Calculations on WTi3 (space group P2/m, No. 10) with DFT (PBEsol) yield an average nearest-neighbor distance at the 8-coordinate Ti site of 2.778 Å.

Calculations on CaTiCd4Sb4 (space group P2/m, No. 10) with DFT (PBEsol) yield an average nearest-neighbor distance at the 8-coordinate Ti site of 3.041 Å.

Calculations on Ti2SeTe3 (space group P21/m, No. 11) with r2SCAN+D3(BJ) yield an average nearest-neighbor distance at the 8-coordinate Ti site of 2.938 Å.